With DFT-HSE06, we obtain for Co_{Ga} in Rb₃GaF₆ in No. 2 (substituted fraction x = 1/4) (remark: doubtful: the cell isn't fully relaxed) a computed largest energy gap near the Fermi level of 4.282 eV, a computed gap between the highest occupied and lowest unoccupied levels of 4.282 eV, a total magnetization of the cell of 4 Bohr magnetons and a highest spin magnetic moment among all atomic sites of 3.313 Bohr magnetons.
With DFT-HSE06, we obtain for Fe₂Pt₃Ni in No. 123 (remark: doubtful: it includes the strain energy of another functional's geometry) a ΔHf of -0.43 eV per atom.
Calculations on a (100)-oriented BaBF₅ surface in No. 31 (thickness t = 5.0 Å) with DFT-HSE06 yield an average nearest-neighbour interatomic distance of 1.730 Å, a slab thickness between the outermost nuclei of 4.456 Å and a minimum distance between any two atoms of 1.380 Å.
Calculations on a (11-20) film of KScSe2 (about 14 Å thick (on the ordered crystal's own axes)) with HSE12 yield a CBM depth below vacuum of 2.37 eV.
Calculations on Rb₈Ag₄As₄SeS₁₅ in No. 1 with vdW-DF2 yield a computed largest energy gap near the Fermi level of 1.411 eV and a computed gap between the highest occupied and lowest unoccupied levels of 1.411 eV.
Calculations on the (001) surface of CoPSe in Pbca (16.6 Å film) with DFT-r2SCAN yield a CBM depth below vacuum of 4.57 eV.
With vdW-DF2, we obtain for Y_{Ca} (next to 10 Ag and 8 Zn) in Ca₂Ag₅Zn₅ in No. 47 (substituted fraction x = 1/4) (remark: doubtful: it includes the strain energy of another functional's geometry) a substitution energy of 0.41 eV.
Calculations on a (110)-oriented Mg₅Zn surface in No. 123 (thickness t = 8.9 Å) with r2SCAN-L yield a vacuum work function of 3.73 eV.
Calculations on a (010)-oriented WSnS₃Te surface in No. 44 (thickness t = 8.7 Å) with DFT-r2SCAN yield an ionisation energy of 4.87 eV.
Calculations on a (100)-oriented Cd₂Hg₂ZnS₅ surface in No. 119 (thickness t = 8.1 Å) with DFT-PBEsol yield a CBM depth below vacuum of 4.54 eV.
With DFT-PBEsol, we obtain for La₄Fe₂AlGaC₂ in No. 139 a bulk modulus B0 of 90 GPa.
Calculations on WMo₂Cr in No. 216 with DFT-PBEsol yield a vL (polycrystal) of 6.253 km s⁻¹, an isotropic aggregate VS of 3.417 km s⁻¹ and a θD^el of 465.8 K.
Calculations on a neutral Cu vacancy (site 1 of 4) in PtPd2Cu9 in P4/mmm (48-atom cell, from the pure elements) with DFT-HSE06 (remark: doubtful: it includes the strain energy of another functional's geometry) yield a formation enthalpy of 1.38 eV.
With DFT-r2SCAN, we obtain for Pt_{Ag} (site 2 of 2) in Ag₃PSe₄ in No. 31 (substituted fraction x = 1/12) a computed largest energy gap near the Fermi level of 0.252 eV and a computed gap between the highest occupied and lowest unoccupied levels of 0.000 eV.
Calculations on Rb_{Sr} in Sr₂Cu₃O₅ in No. 65 (substituted fraction x = 1/8) with DFT-HSE06 yield a density of states within about 0.4 eV of the Fermi energy of 0.209 states/eV per atom.
With PBEsol+DMFT, we obtain for a neutral Co vacancy in FeCo2Ga4 in I4/mmm (28-atom cell) a largest long-lived d-shell local moment in the paramagnetic state of 0.390 Bohr magnetons and an instantaneous d-shell moment (maximum over sites) of 1.794 Bohr magnetons.